Calculations on monoclinic MgCdZn2S4 (Pm) ((001) biaxial strain, ε∥ = +3%, ε⊥ = 0) with DFT-PBE yield a direction-averaged hole mass mh (harmonic mean) of 0.421 m_e, an energy relative to the unstrained structure of 15.45 meV/atom and an average in-plane normal stress (+ tensile, − compressive) of 3.683 GPa.
With PBE+D3(BJ), we obtain for monoclinic ordered Mg0.5Zn0.5O (Cm) (under an applied pressure of 12 GPa) a direction-averaged hole mass mh (harmonic mean) of 0.953 m_e.
Calculations on GaY5N6 (P-6m2) with DFT-PBEsol yield a direction-averaged hole mass mh (harmonic mean) of 0.297 m_e.
With PBE+D2, we obtain for a nanosheet of CPH6F a direction-averaged hole mass mh (harmonic mean) of 3.092 m_e.
With RPBE, we obtain for triclinic Si2As3PO14 (P1) (+1% equibiaxial strain in (001)) a direction-averaged hole mass mh (harmonic mean) of 2.411 m_e.
Calculations on Ge2ZrSnO6 (R3m) (+2% biaxial strain in the (10-10) plane, other dimensions held) with LAK (remark: doubtful) yield a direction-averaged hole mass mh (harmonic mean) of 2.382 m_e.
Calculations on monoclinic SnGeSi10 (Cm) with AM05 yield a direction-averaged hole mass mh (harmonic mean) of 0.199 m_e.
With DFT-PBEsol, we obtain for NaSbTe2 (R-3m) (+3.6% uniaxial strain along [0001], other dimensions held) (remark: doubtful) a direction-averaged hole mass mh (harmonic mean) of 0.503 m_e.
With PBE+U, we obtain for tetragonal Hf2N2O (I4/mmm) (remark: doubtful) a direction-averaged hole mass mh (harmonic mean) of 0.547 m_e.
Calculations on GaAlO3 (R3m) (-0.8% biaxial strain in the (11-20) plane) with TASK yield a direction-averaged hole mass mh (harmonic mean) of 0.886 m_e.
Calculations on InAl2P3 (P3m1) (-1.2% biaxial strain in the (0001) plane) with DFT-PBE yield a direction-averaged hole mass mh (harmonic mean) of 0.313 m_e, an energy relative to the unstrained structure of 3.325 meV/atom and an average in-plane normal stress (+ tensile, − compressive) of -1.978 GPa.
Calculations on monoclinic ordered Ga0.5Al0.5P (Cm) with DFT-PBE yield a direction-averaged hole mass mh (harmonic mean) of 0.334 m_e.